Simulation summary

When a Ga atom (bonded to 4 O; 3.04 Å from the defect) at interstitial H (charge -1; as H on metal; nearest metals Ga at 1.6 Å, In at 2.3 Å, Zn at 2.7 Å, Ga at 3.0 Å and Ga at 3.0 Å) in amorphous InGaZnO4 of low density (4.75 g/cm³) is calculated with LAK on r2SCAN geometries (remark: such values missed their lab check; a learned potential made the glass; usually not the lowest form at this charge; includes a lasting rearrangement of the glass), the ⁷¹Ga quadrupolar coupling constant C_Q is 9.7 MHz.
When a full inhibitor layer of acetylacetone (enol) (bound by Hacac + OH* → C5H7O2* + H2O) on a-Al2O3 with a surface OH coverage of 7.2 per nm² (1.11 nm² cell, 3.6 molecules per nm²) is calculated with r2SCAN+rVV10 (remark: one patch of a glass that a learned potential made; the slab has a lower form), the highest occupied level of the slab relative to vacuum is -4.69 eV and the lowest unoccupied level of the slab relative to vacuum is -1.85 eV.
We ran r²SCAN on an N vacancy near the interface of Si3N4 on the polar faces of Al0.25Ga0.75N (3.3 Å into the Al0.25Ga0.75N from interface 2, the N face, (000-1), of Al0.25Ga0.75N against Si3N4, at a site bonded to 1 Al + 3 Ga, Fermi level at the VBM of Al0.25Ga0.75N, against N2 molecules) (remark: one site in one model; not checked against measurements) and found that its formation energy (q = +2) is 1.46 eV, its formation energy (q = +1) is 1.75 eV, its formation energy (q = 0) is 4.35 eV and its formation energy (q = -1) is 6.45 eV.
We ran GGA-PBEsol on indium-doped wurtzite ZnO (4.17% of the cation sites) with 2.08% compensating cation vacancies (stress-free, one quasi-random Zn45In2O48 cell, single domain) (remark: not checked against measurements; the gap is narrow, which makes responses unsure) and found that its C11 is 185 GPa, its C12 is 112 GPa, its C13 is 94 GPa, its C33 is 163 GPa and its C44 is 35 GPa.
We ran GGA-PBEsol on the Σ3 (441)/(225)[1-10] asymmetric tilt grain boundary in diamond-cubic Si (remark: not checked against measurements) and found that its grain-boundary energy, γ_GB is 0.383 J/m².
We ran harmonic transition-state theory on r2SCAN+rVV10//rev-vdW-DF2 on the reaction (CH3)2NNH2* → N(CH3)2* + NH2* on Ru(0001) precovered with 1.9 (EtCp) per nm² (1.59 nm² cell) (remark: the same calculation in rev-vdW-DF2 missed its lab check on clean surfaces' barriers; any barrier to entering the layer is left out; may be too fast, as any rise to the separated fragments isn't counted) and found that its log10(s_r) at 300 °C, with s_r the reactive sticking coefficient without blocking by the layer is 0.0.
We ran r2SCAN with HSE06 band edges on Ti substituting for Si (Ti_{Si}) in β-silicon nitride (remark: this method missed its lab check) and found that its highest stable defect charge state is 0.00 e.
When an In atom (bonded to 5 O and 1 H; to 6 O without the defect; 2.24 Å from the defect) at an O vacancy holding two H (charge +2; as one H on metal and a hydroxyl; the missing O was bonded to 3 In and 1 Zn; nearest metals Zn at 1.9 Å, In at 2.2 Å, In at 2.2 Å, In at 2.7 Å and Zn at 3.3 Å) in amorphous InZnO_x (In/Zn = 1/1) is calculated with LAK on r2SCAN geometries (remark: such values missed their lab check, which had only other elements; a learned potential made the glass; the structure isn't a minimum in HSE06), the C_Q(¹¹⁵In) is -164 MHz.